B3LYP-D4/C-PCM predicts that the second transition state in the aqueous cleavage of the Hf-N bond of HfF3-NH2 (a cluster model of the oxidised surface of a nitride of Hf) by F⁻ (3 further explicit waters, etchant at 1 mol/L, a path on which the metal first binds the new group; at this point: Hf-N breaks) has a Hf-N bond distance (bond to the leaving group) of 3.061 Å and a magnitude of the imaginary vibrational frequency of 126 1/cm.